First-principles data

PBEsol gives potassium hafnium tantalum oxide (K2HfTaO6) (P4/mmm, no. 123) (P4/mmm order with 67% unlike pairs) a mean atomic volume of 13.4 Å^3/atom.